r²SCAN + harmonic transition-state theory predicts that migration of the He interstitial in Pd2Si (space group P-62m) (in the fastest direction, within the (001) plane) (remark: not checked against measurements) has a log₁₀[D(100 °C)/(m² s⁻¹)] of -29.9, a log₁₀[D(400 °C)/(m² s⁻¹)] of -19.3, a log₁₀[D(800 °C)/(m² s⁻¹)] of -14.5, an apparent activation energy of the diffusion coefficient at 400 °C of 1.75 eV and a log10 of the diffusion pre-exponential factor D0 (m²/s) at 400 °C of -6.3.
r2SCAN gives V_Sn in rutile SnO2 (space group P42/mnm) (net spin 1 μB at charge -1 and 2 μB at charge -2, in a metastable form at charge -1) (remark: may be a broken-symmetry spin state; one charge is never the lowest (negative U); such barriers missed their lab check, and real ones can be far lower) a classical barrier to electron trapping by the defect in charge state -1, from configuration-coordinate curves of 0.10 eV, a Marcus activation energy for electron capture by the defect in charge state -1 of 0.11 eV and a Marcus hole-capture barrier, q = -2 of 0.09 eV.
B2GP-PLYP-D3(BJ)//ωB97X-D3(BJ) predicts that the gas-phase dissociative ionization e⁻ + Cu(acac)(C2Me2) → Cu(C2Me2)⁺ + acac + 2 e⁻ (C2Me2: 2-butyne, acac: acetylacetonato) (remark: not checked against measurements) has a 0 K thermochemical threshold energy of 10.51 eV.
r²SCAN + T-matrix gives P_i in Ge (charge -1) (remark: not checked against measurements; rough, as its electronic state depends on the k-points; rough, as an atom is too loosely held to be harmonic; sensitive to a small gap between the defect's levels) a f_res,min from the phonon scattering phase shifts, sharp or broad resonance of 1.5 THz.